Crystal & Symmetry & System & Theory & Separation of the aluminum–nitrogen neighbours most extended by the load when sheared to 14% strain [angstrom] & Separation of the aluminum–nitrogen neighbours most extended by the load when sheared to 15.8% strain [angstrom] & Separation of the aluminum–nitrogen neighbours most extended by the load when sheared to 17.5% strain [angstrom] \\
\hline
AlN & P6₃mc & wurtzite structure, in shear on (11-22) along [11-2-3], other stresses relaxed & r²SCAN & 1.909 & 1.908 & 1.902 \\